PBEsol gives the band of the rock of NH2 bonded to Si (mixed with the motion of the slab's own bonds; 7 modes per cell) at the reacting site before the step N-H* + HfCl4 → N-HfCl3* + HCl on α-cristobalite SiO2(101) with 4.9 NH2 per nm² (1.6 nm² cell) (remark: not checked against measurements; one of several forms of this termination) an IR intensity per cell with the field normal to the surface of 12 km/mol.
r2SCAN+rVV10 gives the band of the antisymmetric B-H stretch of BH2 bonded to Si (one mode per cell) at the reacting site after the step BH3(g) → BH2* + H* (at the two atoms of one dimer (bare Si and bare Si)) on clean Si0.25Ge0.75(001) (2 × 1) (2.5 nm² cell) (remark: not checked against measurements; the product may have lower forms) an IR intensity per cell with the field normal to the surface of 0.0 km/mol.
PBEsol gives the band of the C-C stretch of CH3 bonded to C (mixed with the N-C stretch of CH2 bonded to C and N; the lower in wavenumber of 2 such; 2 modes per cell) at the reacting site after the step N-H* + Hf(NEtMe)4 → N-Hf(NEtMe)3* + HNEtMe on Si(100)-(2×1) with coadsorbed NH2 and H (one pair per dimer, all NH2 along one edge of the dimer row) (1.2 nm² cell) (remark: not checked against measurements; the product may have lower forms; rough, from few k-points) an IR band intensity per simulation cell (sum over both field directions parallel to the surface) of 99 km/mol.
PBEsol gives the band of the bend of OH bonded to Ga (the lower in wavenumber of 2 such; one mode per cell) at the reacting site before the step O-ZrCl3* + H2O → O-ZrCl2(OH)* + HCl (earlier: ZrCl4 binds at O-H and loses Cl as HCl) on amorphous InGaZnO4 surface carrying 6.9 × 10¹⁴ OH/cm² (1.2 nm² cell) (remark: not checked against measurements; one small patch, and a learned potential made the glass; other bonds also changed, which the equation doesn't show) an IR intensity per cell with the field normal to the surface of 12 km/mol.
rev-vdW-DF2 predicts that the band of the antisymmetric stretch of H bonded to Hf and Si (the lower in wavenumber of 2 such; one mode per cell) at the reacting site after the step O-H* + SiH3(NSi2H6) → O-SiH3* + disilazane on hydroxylated (-111)-oriented monoclinic HfO2 surface with 2.3 × 10¹⁴ terminal and 2.3 × 10¹⁴ bridging OH per cm² (1.3 nm² cell) (remark: not checked against measurements; the product may have lower forms) has an IR intensity per cell with the field normal to the surface of 82 km/mol.
PBEsol gives the band of the symmetric N-H stretch of NH2 bonded to Hf (the higher in wavenumber of 2 such; one mode per cell) at the reacting site after the step N-H* + N-Hf(NH2)3* → (N)2Hf(NH2)2* + NH3 (earlier: HfCl4 binds at N-H and loses Cl as HCl, then NH3 replaces the grafted group's Cl with NH2, releasing HCl (three times)) on β-Si3N4(0001) with NH2 and NH coverages of 6.0 and 6.0 nm⁻² (1.5 nm² cell) (remark: not checked against measurements; the product may have lower forms; rough, from few k-points) an IR band intensity per simulation cell (sum over both field directions parallel to the surface) of 1.5 km/mol.
r2SCAN+rVV10 predicts that the band of the antisymmetric Al-O stretch of O bonded to three Al and Hf (mixed with the symmetric Hf-O stretch of O bonded to three Al and Hf; Al-O stretch of O bonded to three Al and Hf; the higher in wavenumber of 2 such; one mode per cell) at the reacting site before the step HfCl3* → HfCl2* + Cl* (earlier: HfCl4 dissociates at its bond to Cl) on adsorbate-free (0001) surface of the α polymorph of Al2O3 (1.4 nm² cell) (remark: not checked against measurements; other bonds also changed, which the equation doesn't show) has an IR intensity per cell with the field normal to the surface of 44 km/mol.
rev-vdW-DF2 predicts that the band of the O-H stretch of hydrogen-bonded OH bonded to two Zr (one mode per cell) at the reacting site before the step O-HfCl3* + H2O → O-HfCl2(OH)* + HCl (earlier: HfCl4 binds at O-H and loses Cl as HCl) on hydroxylated m-ZrO2(-111) (4.5 μ-OH per nm²) (1.3 nm² cell) (remark: not checked against measurements) has an IR intensity per cell with the field normal to the surface of 51 km/mol.
PBEsol gives the band of the antisymmetric N-C stretch of CH3 bonded to N (mixed with the rock of CH3 bonded to N; one mode per cell) at the reacting site before the step NMe2* + H* → HNMe2 (earlier: HNMe2 dissociates at a bond to H) on Mo(110) (clean) (1.1 nm² cell) (remark: not checked against measurements) an IR intensity per cell with the field normal to the surface of 0.0 km/mol.
rev-vdW-DF2 gives the band of the antisymmetric Ru-O stretch of O bonded to C and three Ru (mixed with the skeletal bend at Ru bonded to O and 9 Ru; 2 modes per cell) at the reacting site before the step OMe* → H2C=O* + H* (earlier: OMe is adsorbed alone) on bare Ru(0001) (1.0 nm² cell) (remark: not checked against measurements) an IR intensity per cell with the field normal to the surface of 0.1 km/mol.